First-principles data

GaAlNAs (Pmn21), (100) surface, 6.9 Å film | HISS (remark: doubtful: it includes the strain energy of another functional's geometry) | surface energy σ 0.71 J/m^2
NiBi2(110) slab (Pa-3), 4.6 Å thick film | PBEsol | surface energy σ 0.43 J/m^2
Cs2TeO2F4(010) slab (C2/m), 9.4 Å thick film | r2SCAN | surface energy σ 0.28 J/m^2
BaGaTaO5 (C2/c), (110) surface, 10.7 Å film | r2SCAN | surface energy σ 0.69 J/m^2
Ag5Al2 (R-3m), (10-11) surface, 5.0 Å film | vdW-DF-C09 (remark: doubtful: it includes the strain energy of another functional's geometry) | surface energy σ 1.34 J/m^2
ZnP2(100) slab (Pna21), 9.2 Å thick film | HSE06 | surface energy σ 0.53 J/m^2
CaLaAgSe3(001) slab (P21/m), 17.9 Å thick film | MACE-MPA-0 (machine-learned potential) | surface energy σ 0.33 J/m^2
Zr4NiBi2(101) slab (I4/mcm), 9.2 Å thick film | MACE-MPA-0 (machine-learned potential) | surface energy σ 1.26 J/m^2
WPt2(001) slab (Cmcm), 6.8 Å thick film | PET-OMat-S (machine-learned potential) | surface energy σ 1.92 J/m^2
CeOs2Si2(100) slab (I4/mmm), 4.2 Å thick film | r2SCAN | surface energy σ 2.29 J/m^2
Au3Cu(100) slab (I4/mmm), 9.9 Å thick film | EAM (force field) | surface energy σ 1.18 J/m^2
NaAuC2(110) slab (P4/mmm), 5.3 Å thick film | SevenNet-0 (machine-learned potential) | surface energy σ 0.13 J/m^2
LaS2 (Pnma), (100) surface, 8.0 Å film | PBEsol | surface energy σ 0.67 J/m^2
Sc4ZrRh5(101) slab (P4/mmm), 12.4 Å thick film | PBEsol | surface energy σ 2.24 J/m^2
Mg2CuAl(110) slab (P4mm), 6.4 Å thick film | MACE-MPA-0 (machine-learned potential) | surface energy σ 0.77 J/m^2
Sr2Sc2Bi2S(100) slab (I4/mmm), 12.2 Å thick film | PET-MAD-S 1.6 (machine-learned potential) | surface energy σ 0.73 J/m^2
HfCoSi(010) slab (Pnma), 7.6 Å thick film | vdW-DF-C09 (remark: doubtful: it includes the strain energy of another functional's geometry) | surface energy σ 3.02 J/m^2
MgFe4Sn6(100) slab (I-42m), 9.8 Å thick film | HSE06 (remark: doubtful: it includes the strain energy of another functional's geometry) | surface energy σ 0.72 J/m^2
ordered Hf0.5Zr0.5Cu3(11-20) slab (R-3), 11.1 Å thick film | r2SCAN | surface energy σ 1.86 J/m^2
Mg7In2(11-20) slab (P-31m), 11.0 Å thick film | PBEsol+D3(BJ) (remark: doubtful: it includes the strain energy of another functional's geometry) | surface energy σ 1.03 J/m^2
Pt3Sn(10-10) slab (P63/mmc), 9.8 Å thick film | MS-PBEl (remark: doubtful: it includes the strain energy of another functional's geometry) | surface energy σ 1.21 J/m^2
CaIr2In7(100) slab (I4/mmm), 9.1 Å thick film | HSE06 (remark: doubtful: it includes the strain energy of another functional's geometry) | surface energy σ 0.87 J/m^2
Bi2Se3 (P21/m), (100) surface, 14.4 Å film | optB86b-vdW (remark: doubtful: it includes the strain energy of another functional's geometry) | surface energy σ 0.25 J/m^2
LaTaSi3(11-20) slab (P63/mmc), 6.2 Å thick film | r2SCAN+SOC (remark: doubtful: it includes the strain energy of another functional's geometry) | surface energy σ 1.65 J/m^2